First-principles data

Task: estimate the DFT-r2SCAN result for BaSrHfTiO₆ (Pmmm, no. 47) (+2% biaxial strain in the (100) plane).
Answer: strain-induced change in total energy 12.04 meV/atom and avg. in-plane stress (+ = tension) 6.961 GPa

Task: estimate the DFT-PBE result for zinc-blende gallium nitride (F4̄3m, no. 216) (+0.8% biaxial strain in the (001) plane).
Answer: strain-induced change in total energy 1.148 meV/atom and avg. in-plane stress (+ = tension) 1.910 GPa

Task: estimate the MACE-MPA-0 (machine-learned potential) result for LiCoF₄ (P2₁/c, no. 14) (-3% uniaxial strain along [100]) (remark: not the ground state).
Answer: strain-induced change in total energy 1.864 meV/atom and uniaxial stress (tension positive) -1.692 GPa

Task: estimate the DFT (LDA) result for CuAu-ordered Ga2PAs (P-4m2) (+1% biaxial strain in the (100) plane).
Answer: strain-induced change in total energy 2.287 meV/atom and avg. in-plane stress (+ = tension) 1.740 GPa

Q: What does DFT-PBEsol give for NiAu (C2/m, no. 12) (-1% biaxial strain in the (100) plane) (remark: doubtful)?
A: The strain-induced change in total energy is 2.592 meV/atom.

Task: estimate the PET-OMat-S (machine-learned potential) result for AgCuCl2 (P3m1) (-1.2% biaxial strain in the (0001) plane).
Answer: strain-induced change in total energy 0.758 meV/atom and avg. in-plane stress (+ = tension) -0.442 GPa

Task: estimate the DFT-PBEsol result for ordered ZnS₀.₅Se₀.₅ (R3m, no. 160) (+2.4% uniaxial strain along [0001]).
Answer: strain-induced change in total energy 3.845 meV/atom and uniaxial stress (tension positive) 2.605 GPa

Task: estimate the DFT-PBEsol result for W₂MoO₉ (P3̄m1, no. 164) (+2.4% biaxial strain in the (11-20) plane, other dimensions held).
Answer: strain-induced change in total energy 23.02 meV/atom and avg. in-plane stress (+ = tension) 10.98 GPa

Task: estimate the MACE-MPA-0 (machine-learned potential) result for FeNi₂B₃ (C2/m, no. 12) (+2.25% shear strain between [100] and [010]).
Answer: strain-induced change in total energy 1.685 meV/atom and shear stress 3.038 GPa

Q: What does r2SCAN+SOC give for hafnium silicate (F4̄3m, no. 216) (-3.6% uniaxial strain along [111])?
A: The strain-induced change in total energy is 7.494 meV/atom and the uniaxial stress (tension positive) is -2.790 GPa.

Q: What does EAM (force field) give for TiTaW₆ (Pmmm, no. 47) (+0.8% biaxial strain in the (001) plane)?
A: The strain-induced change in total energy is 2.773 meV/atom and the avg. in-plane stress (+ = tension) is 3.406 GPa.

Q: What does LDA (VWN) give for BN (Fmm2) (-1.2% uniaxial strain along [100]) (remark: doubtful: it includes the strain energy of another functional's geometry)?
A: The strain-induced change in total energy is -1.610 meV/atom.

Q: What does MACE-MPA-0 (machine-learned potential) give for TaNbN2 (P-6m2) (-2.4% biaxial strain in the (0001) plane)?
A: The strain-induced change in total energy is 32.58 meV/atom and the avg. in-plane stress (+ = tension) is -20.49 GPa.

Task: estimate the SevenNet-l3i5 (machine-learned potential) result for a two-dimensional crystal of ordered GeS₀.₅Se₀.₅ (+1% biaxial strain in its plane).
Answer: strain-induced change in total energy 0.978 meV/atom and mean in-plane stress (σ_xx + σ_yy)/2 (negative in compression) 0.368 N/m

Q: What does rigid-ion Morse (force field) give for BST50 (Cm, no. 8) (-0.5% uniaxial strain along [100]) (remark: doubtful)?
A: The strain-induced change in total energy is 0.227 meV/atom and the uniaxial stress (tension positive) is -1.207 GPa.

Task: estimate the Tersoff (force field) result for SiO2 (I-4) (+1.5% biaxial strain in the (110) plane, other dimensions held).
Answer: strain-induced change in total energy 3.168 meV/atom and avg. in-plane stress (+ = tension) 2.036 GPa

Task: estimate the PET-OMAD-S (machine-learned potential) result for SnGeSi₄N₈ (Pm, no. 6) (+0.8% biaxial strain in the (001) plane).
Answer: strain-induced change in total energy 1.400 meV/atom and avg. in-plane stress (+ = tension) 2.434 GPa

Task: estimate the DFT-PBE result for ScRuGe (P6̄2m, no. 189) (-3.6% biaxial strain in the (0001) plane).
Answer: strain-induced change in total energy 32.36 meV/atom and avg. in-plane stress (+ = tension) -8.342 GPa

Q: What does DFT-PBE give for Li₂Ag₃In₃ (Cm, no. 8) (+3% biaxial strain in the (001) plane, other dimensions held)?
A: The strain-induced change in total energy is 10.99 meV/atom and the avg. in-plane stress (+ = tension) is 2.919 GPa.

Task: estimate the MACE-MPA-0 (machine-learned potential) result for B20 MnSi (P213) (-0.8% biaxial strain in the (001) plane).
Answer: strain-induced change in total energy 1.823 meV/atom and avg. in-plane stress (+ = tension) -3.123 GPa

Q: What does DFT-PBE give for SiGe3O8 (Immm) (-1% biaxial strain in the (001) plane)?
A: The strain-induced change in total energy is 4.217 meV/atom and the avg. in-plane stress (+ = tension) is -6.869 GPa.

Q: What does PET-OMAD-S (machine-learned potential) give for calcite-type cadmium carbonate (-1.5% biaxial strain in the (10-10) plane)?
A: The strain-induced change in total energy is 2.164 meV/atom and the avg. in-plane stress (+ = tension) is -2.018 GPa.

Q: What does PET-MAD-S 1.6 (machine-learned potential) give for ordered Sn₀.₅Ge₁.₅Pb (I4̄m2, no. 119) (+1.5% biaxial strain in the (001) plane)?
A: The strain-induced change in total energy is 2.506 meV/atom and the avg. in-plane stress (+ = tension) is 0.872 GPa.

Q: What does SevenNet-0 (machine-learned potential) give for Li₃Ag₃Sn₂ (Pmm2, no. 25) (-4.5% biaxial strain in the (001) plane)?
A: The strain-induced change in total energy is 14.42 meV/atom and the avg. in-plane stress (+ = tension) is -2.910 GPa.

Task: estimate the DFT-PBEsol result for Li₁₂Au₄SO₁₁ (Amm2, no. 38) (+1.5% uniaxial strain along [010]).
Answer: strain-induced change in total energy 0.730 meV/atom and uniaxial stress (tension positive) 1.421 GPa

Q: What does SevenNet-l3i5 (machine-learned potential) give for CrMoN₂ (Cm, no. 8) (+2.4% biaxial strain in the (100) plane)?
A: The strain-induced change in total energy is 19.44 meV/atom and the avg. in-plane stress (+ = tension) is 13.89 GPa.

Task: estimate the CHGNet 0.3.0 (machine-learned potential) result for WGeSi (I4mm, no. 107) (+3.38% shear strain between [100] and [001]).
Answer: strain-induced change in total energy 1.764 meV/atom and shear stress 1.264 GPa

Q: What does r2SCAN+D4 give for ordered Cd₀.₂₅Hg₀.₇₅Te (P4̄m2, no. 115) (+4.5% shear strain between [100] and [001])?
A: The strain-induced change in total energy is 3.899 meV/atom and the shear stress is 0.841 GPa.

Task: estimate the SevenNet-l3i5 (machine-learned potential) result for perovskite TiFeO₃ (Pnma, no. 62) (+1% biaxial strain in the (100) plane) (remark: not the ground state).
Answer: strain-induced change in total energy 1.678 meV/atom and avg. in-plane stress (+ = tension) 2.566 GPa

Task: estimate the PET-OMat-S+D3(BJ) (machine-learned potential) result for Sc₂InAlN₄ (C2/m, no. 12) (+4.5% shear strain between [100] and [010]).
Answer: strain-induced change in total energy 6.561 meV/atom and shear stress 4.321 GPa

Q: What does PET-OMat-S (machine-learned potential) give for a two-dimensional crystal of WSeTe (+0.5% biaxial strain in its plane)?
A: The strain-induced change in total energy is 0.660 meV/atom and the mean in-plane stress (σ_xx + σ_yy)/2 (negative in compression) is 0.615 N/m.

Task: estimate the EAM (force field) result for Fe₆CoPt (P4/mmm, no. 123) (-1% uniaxial strain along [110]).
Answer: strain-induced change in total energy 0.467 meV/atom and uniaxial stress (tension positive) -1.291 GPa